DFT results

* cleavage of the Si–H bond in SiH(SiH3)2-H (Si cluster model) by aqueous HF2⁻, 4 further explicit waters, etchant at 1 mol/L, associative path: r²SCAN-D4/SMD//B3LYP-D4 (remark: this method missed its lab check) Gibbs free energy of association of the separated reactants into the reactant complex at 25 °C 29.9 kJ mol⁻¹, ΔG_TS1 relative to the sum of the isolated reactants (Si–F bond making, T = 25 °C) 72.0 kJ mol⁻¹, ΔG of the adduct intermediate with respect to the separate reactants at 25 °C 67.2 kJ mol⁻¹, Gibbs free energy ΔG at 25 °C of the second transition state, in which the Si–H bond breaks and hydrogen is transferred, referenced to infinitely separated reactants 69.1 kJ mol⁻¹, ΔG(separated reactants → product complex) at 25 °C -29.8 kJ mol⁻¹
* aqueous cleavage of the Si-O bond of SiH-O at a corner of the cage Si4O6, whose other corners bear H (a cluster model of hydrogen silsesquioxane) by water (helped by H3PO4), 3 further explicit waters, etchant at 1 mol/L, associative path: PBE0-D3(BJ)/SMD//B3LYP-D4 (remark: this method missed its lab check) Gibbs free energy of association of the separated reactants into the reactant complex at 25 °C 28.7 kJ mol⁻¹, ΔG_TS1 relative to the sum of the isolated reactants (Si–O bond making, T = 25 °C) 34.9 kJ mol⁻¹, G_rel of the 1st intermediate (adduct, T = 25 °C, referenced to separated reactants) 21.5 kJ mol⁻¹, Gibbs energy of the Si–O bond-forming transition state (TS2) at 25 °C measured from the reactants at infinite separation 51.6 kJ mol⁻¹, G(INT2, adduct) − G(separated reactants) at 25 °C 43.7 kJ mol⁻¹, ΔG‡ for Si-O bond cleavage via TS3 measured from the separated reactants at 25 °C 57.1 kJ mol⁻¹
* Zr–O bond cleavage in Zr(OH)3-OZr(OH)3 (a cluster model of ZrO2) by F⁻ in aqueous solution, 3 further explicit waters, etchant at 1 mol/L, a path on which the metal first binds the new group: PBE0-D3(BJ)/SMD//B3LYP-D4 (remark: this method missed its lab check; includes the metal's uptake of water; the metal may hold too few waters; forms with a further bridge, which can be much lower, were left out) Gibbs free energy of association of the separated reactants into the reactant complex at 25 °C -19.6 kJ mol⁻¹, ΔG_TS1 relative to the sum of the isolated reactants (Zr–F bond making, T = 25 °C) 13.0 kJ mol⁻¹, Gibbs energy with respect to the infinitely separated reactants of the intermediate with the bond intact and a new group other than water coordinated to the metal at 25 °C -55.6 kJ mol⁻¹, ΔG of TS2 vs. separated reactants (Zr–O cleavage, 25 °C) -13.1 kJ mol⁻¹, ΔG(separated reactants → product complex) at 25 °C -35.8 kJ mol⁻¹
* the aqueous oxidation of the Ge-H bond of GeH(GeH3)(OH)-H (a cluster model of germanium) by peracetic acid, 3 further explicit waters, etchant at 1 mol/L, one-step oxidation: ωB97M-V/SMD//B3LYP-D4 (remark: this method missed its lab check) Gibbs free energy of association of the separated reactants into the reactant complex at 25 °C 18.2 kJ mol⁻¹, ΔG(separated reactants → product complex) at 25 °C -364.6 kJ mol⁻¹
* reaction of the HF2⁻ anion with SiH(OH)2–GeH3 (model compound for SiGe) that cleaves the Si–Ge linkage in water, 3 further explicit waters, etchant at 1 mol/L, associative path: LC-ωPBE-D3(BJ)/SMD//B3LYP-D4 (remark: this method missed its lab check) Gibbs free energy of association of the separated reactants into the reactant complex at 25 °C 15.8 kJ mol⁻¹, ΔG_TS1 relative to the sum of the isolated reactants (Si–F bond making, T = 25 °C) 52.0 kJ mol⁻¹, G_rel of the 1st intermediate (adduct, T = 25 °C, referenced to separated reactants) 29.2 kJ mol⁻¹, ΔG of TS2 vs. separated reactants (Si–Ge cleavage, 25 °C) 57.8 kJ mol⁻¹, Gibbs free energy of the second intermediate (bond cleaved, new group on the central atom) relative to the separated reactants at 25 °C 35.1 kJ mol⁻¹, TS3 Gibbs energy vs. free reactants (3 H transfers, 25 °C) 36.0 kJ mol⁻¹
* acetic acid-induced Si–O scission in Si(OH)F2-OSiH3 (a cluster mimicking SiO2) in aqueous medium, 3 further explicit waters, etchant at 1 mol/L, associative path: ωB97M-V/SMD//B3LYP-D4 (remark: this method missed its lab check) Gibbs free energy of association of the separated reactants into the reactant complex at 25 °C 13.4 kJ mol⁻¹, ΔG of the adduct intermediate with respect to the separate reactants at 25 °C 41.4 kJ mol⁻¹, ΔG(TS2, Si–O cleavage + 2 H transfers) vs. separated reactants at 25 °C 72.8 kJ mol⁻¹, ΔG(separated reactants → product complex) at 25 °C 55.6 kJ mol⁻¹
* the aqueous cleavage of the Si-O bond of Si(OSiH3)2(CH3)-OSiH3 (a cluster model of a low-k organosilicate) by HF2⁻ with NH4⁺, 3 further explicit waters, etchant at 1 mol/L, its parts already together, associative path: LC-ωPBE-D3(BJ)/SMD//B3LYP-D4 (remark: this method missed its lab check) Gibbs free energy of association of the separated reactants into the reactant complex at 25 °C 33.4 kJ mol⁻¹, ΔG of the adduct intermediate with respect to the separate reactants at 25 °C 65.7 kJ mol⁻¹, ΔG(separated reactants → product complex) at 25 °C 38.1 kJ mol⁻¹
* Ge-Si bond rupture by the OH⁻ anion in aqueous media for the native-oxide-capped SiGe cluster model Ge(OSiH3)2(SiH3)-SiH3, 3 further explicit waters, etchant at 1 mol/L, associative path: r²SCAN-D4/SMD//B3LYP-D4 (remark: this method missed its lab check) Gibbs free energy of association of the separated reactants into the reactant complex at 25 °C 26.5 kJ mol⁻¹, ΔG_TS1 referenced to the separate reactants (Ge–O bond making and H transfer, T = 25 °C) 24.6 kJ mol⁻¹, G_rel of the 1st intermediate (adduct, T = 25 °C, referenced to separated reactants) -7.2 kJ mol⁻¹, Gibbs free energy of the second intermediate (bond cleaved, new group on the central atom) relative to the separated reactants at 25 °C 69.3 kJ mol⁻¹, G(TS3, H transfer) − G(isolated reactants) at 25 °C 58.3 kJ mol⁻¹, ΔG(separated reactants → product complex) at 25 °C -24.7 kJ mol⁻¹